DFT results

* ZnSiO2(OH)2 (#13): r²SCAN+D4 theoretical density 3.34 g/cc
* NbGaGe(131) surface (#63): r²SCAN (remark: on (131), with the saddle 0.40 eV below the gas) energy barrier for dissociating gaseous H2 on the surface (r²SCAN) 0 eV